| Crystal | Case | Functional | Remark | Computed energy band gap (counting any defect levels) [eV] |
|---|---|---|---|---|
| tetragonal polymorph of ZrO₂ (P42/nmc) with 3.12% of its cation sites taken by La and 3.12% by Ta | zero pressure, one Zr₃₀LaTaO₆₄ SQS | HSE06 hybrid DFT | not checked against measurements | 5.62 |
| tetragonal P42/nmc Hf₀.₅Zr₀.₅O₂ with Mg substituting 3.12% of the cation sites and charge-compensating vacancies on 1.56% of the O sites | Zr₁₆Hf₁₅MgO₆₃ SQS supercell, one configuration, matched to the polar phase's (111) plane at +2% biaxial strain, own lowest-energy orientation | r2SCAN meta-GGA | not checked against measurements; the tetragonal cell is distorted, and is tetragonal only on average | 4.53 |